DFT results

MS1 predicts that the calcium lead yttrium oxide CaPbY₄O₈ (F4̄3m) has a calculated minimum direct band gap of 3.370 eV.